Simulation summary

Calculations on InGe₂Te [P3̄m1] (carriers: both) with hybrid DFT (HSE06) yield a least vertical distance from the holes' band to the next, near its edge, in HSE06 of 0.24 eV, a contrast between the electrons' and the holes' directions in HSE06 of 78.4 and a mean mass of the heavier carrier in HSE06 of 0.27 mₑ. Calculations on Be₂HgTe₃ [Imm2] (carriers: holes) with hybrid DFT (HSE06) yield a least vertical distance from the holes' band to the next, near its edge, in HSE06 of 0.19 eV. Calculations on InZn₂AgS₄ [I4̄] (carriers: holes) with hybrid DFT (HSE06) yield a least vertical distance from the holes' band to the next, near its edge, in HSE06 of 0.01 eV.